Calculations on the point defect Sn_Pt in MnP-type platinum monosilicide (1 in 16) with r2SCAN yield a cell length a of 5.731 Å, a b lattice parameter of 3.651 Å, a c-axis lattice parameter of 5.943 Å, a mean distance between the dopant and its 10 nearest neighbours of 2.833 Å and a ΔV_atom/V_atom of 3.133 %.
With MACE-MPA-0 (machine-learned potential), we obtain for Ba2FeBiO6 in Fm-3m (remark: not the ground state) a speed of sound (longitudinal, polycrystalline) of 5.297 km s⁻¹, a S-wave velocity of the polycrystalline material of 2.981 km s⁻¹ and a Debye temperature from elastic constants of 402.2 K.